Computed values

An O atom (neighbours Zn at 1.90 Å (which has 4 O), In at 2.08 Å (4 O), Zn at 2.16 Å (4 O), In at 2.23 Å (5 O); 3.98 Å from the defect) at an O vacancy (charge +2; the missing O was bonded to 3 In and 1 Zn; nearest metals In at 2.4 Å, In at 2.6 Å, Zn at 2.8 Å, In at 3.2 Å and Zn at 3.3 Å) in amorphous InGaZnO4 of low density (5.24 g/cm³) was studied in r²SCAN (remark: such values missed their lab check; a learned potential made the glass; includes a lasting rearrangement of the glass), where its oxygen-17 quadrupolar coupling C_Q equals 3.47 MHz and its asymmetry parameter η of the electric field gradient tensor equals 0.57.

Within HSE06-D3(BJ)//r2SCAN+rVV10, the reaction O-H* + Si(nPr)(OMe)3 → O-Si(OMe)3* + C3H8 (first ligand exchange) on α-cristobalite SiO2(101) surface with a single-silanol density of 4.9 nm⁻² (1.63 nm² surface cell) (remark: r2SCAN+rVV10 missed its lab check on barriers; a higher saddle may lie on the way) is found to have a ΔE‡ (from the adsorbed state) of 2.14 eV, an apparent barrier referenced to separated reactants of 0.95 eV and a reverse barrier from the adsorbed products of 3.04 eV.